DFT results

compound  symmetry  system  functional  remark  result
spinel ZnGa2O4  -  -  PBEsol, quasi-harmonic to first order  -  average linear thermal expansion coefficient at 300 K (PBEsol) 7.1 ppm/K; PBEsol mean coefficient of linear thermal expansion (CLTE) between 300 and 1000 K 8.6 ppm/K; average Grüneisen parameter at 300 K (PBEsol) 1.26; (∂P/∂T)_V at 300 K from PBEsol 3.85 MPa/K
Mg5Ag  Amm2  -  r2SCAN  -  density ρ 3.07 g/cm3; decomposition energy (negative if stable) 41 meV per atom; atomization energy per atom 1.96 eV/atom; density of states at the Fermi energy 0.27 per eV per atom
γ2-Mn5Al8(11-20) slab  R3m  -  r2SCAN  -  work function 4.30 eV
PdSnSe2  Pmn21  -  r2SCAN+rVV10  -  bulk modulus K 83 GPa
Sn2As2Te5  P-3m1  -  r2SCAN+rVV10  -  rigidity modulus 27 GPa; Young's modulus 66 GPa
Lu2Se (lutetium selenide)  P6_3/mmc  -  PBEsol  the magnetic order is undecided  largest site-resolved magnetic moment 0.14 μ_B; saturation magnetization 0.14 T; absolute DOS spin polarization at EF 17 %
CaPd2As (calcium palladium arsenide)  Pnma  (101) facet  r2SCAN  -  work function 3.00 eV
B2 YCd  Pm-3m  -  isotropic Eliashberg theory in r2SCAN  -  isotropic Migdal–Eliashberg critical temperature 0.0 K